* PdZrSb2 (P4/nmm): r²SCAN lattice constant a 4.247 Å, lattice constant c 9.428 Å, density 8.615 g/cm³, mean distance to the nearest neighbour 2.871 Å, shortest distance between two atoms 2.691 Å
* SrNi$_{4}$P$_{2}$(001) (P4$_{2}$/mnm, #136), 5.2 Å thick layer: vdW-DF-cx work function 2.93 eV